DFT results

Compound, Space group, Case, Method, Remark, Result
SbPS4 (antimony thiophosphate), "C222_1, #20", "(110) slab, 10.9 Å slab", DFT (PBEsol), "doubtful: the cells may differ in a second way, such as a distortion that only some of them made, so their differences needn't come from the stated change", surface energy -0.13 J/m2
RbAu2AsS4, "I222, #23", "(100) slab, 9.3 Å slab", GAM, -, ionization energy 5.53 eV
BaGe7P12, "R-3, #148", "point defect Te_{P} (site 1 of 2), 1-in-24 replacement", r2SCAN+rVV10, -, substitution energy 1.46 eV
CdIn2O4, I41/amd, "Te substituting for Cd, 1 in 4", TASK, -, net spin moment of the cell 0.000 μB; largest spin moment on one atom 0.002 μB
Zr2PbO2, "I4/mmm, #139", "point defect Hf_{Zr}, 10% Hf doping", DFT (r2SCAN), -, density of states within about 0.4 eV of the Fermi level 0.418 states/eV per atom
BaGa5, -, "film, in (10-10) orientation,, thickness of about 8 Å, with substitution of the outermost Ga by Pt", rMS-RPBEl, -, work function 3.20 eV
NbCoAs, "Pnma, #62", "(010) slab, 3.7 Å slab", vdW-DF2, doubtful: it includes the strain energy of another functional's geometry, surface energy 1.01 J/m2
CaInBr3, "Cmcm, #63", -, PET-OMat-S (machine-learned potential), -, volume 34.1 Å³/atom
MoCoSi, "F-43m, #216", -, DFT (PBEsol), -, lowest optical phonon at the zone centre (negative if imaginary) 275.8 cm⁻¹
RuNi2Cu2, "R-3m, #166", "(11-20) slab, 7.7 Å slab", DFT (PBEsol), -, computed band gap 0.00 eV
BaIrCu, "C2/m, #12", "point defect Sr_{Ba}, 1-in-12 replacement", r2SCAN+SOC, doubtful: it includes the strain energy of another functional's geometry, substitution energy -0.12 eV
Rh3Co7, "Cm, #8", -, BEEF-vdW, -, density of states within about 0.4 eV of the Fermi level 1.122 states/eV per atom; spin polarisation near the Fermi level -33.27 %; largest spin moment on one atom 1.830 μB
Ba2Y2Bi2S, "I4/mmm, #139", "(100) slab, 5.2 Å slab", DFT (r2SCAN), -, density of states within about 0.2 eV of the Fermi level 1.349 states/eV per atom
Sc3NiAl3Si2, P-62m, "(10-10) surface, 17.0 Å film", DFT (r2SCAN), -, surface energy 1.43 J/m2
Tl3Sb2AsTe6, "C2/m, #12", -, DFT (r2SCAN), -, computed band gap 0.39 eV
SiGe2N4, "P2_1/m, #11", "point defect B_{Ge} (site 2 of 2), 1-in-8 replacement", DFT (PBEsol), doubtful: the cell isn't fully relaxed, computed widest gap near the Fermi level 2.973 eV; computed gap between filled and empty levels 0.000 eV